Task: estimate the r2SCAN shifted to the HSE06 gap result for Sc4Ti3O12 [P1].
Answer: refractive index at long wavelengths 2.20, electronic permittivity 4.82, refractive index at 589 nm 2.26, birefringence at long wavelengths 0.072, birefringence at 589 nm 0.080 and Abbe number 27

Q: What does DFT-HSE06 give for Cr2O2(PO4)(P2O7) [P21/c]?
A: The computed gap of one spin is 4.07 eV.

Task: estimate the DFT-HSE06 result for RbCuHgF6 [Imma].
Answer: computed band gap 2.87 eV

Q: What does r2SCAN+rVV10 give for La3HfAs4 [Cmmm]?
A: The electrons per atom (filled shells, As 4p) is 3.8 and the band centre from the Fermi level (filled shells, As 4p) is -2.69 eV.